The recoil ejection of Zn from the surface of bare non-crystalline InGaZnO4 (Zn atom 1.55 Å below the topmost atom, with 3 Zn-O bonds to the surface, 11.84 eV recoil along the outward surface normal, 1.16 nm² cell, 0 K, single trajectory) was studied in r2SCAN molecular dynamics (remark: a learned potential made the glass), where its elevation of Zn relative to its starting height at an elapsed time of 83.82 fs equals 3.50 angstrom, its elevation of Zn relative to its starting height at an elapsed time of 104.82 fs equals 4.01 angstrom and its elevation of Zn relative to its starting height at an elapsed time of 128.82 fs equals 4.54 angstrom.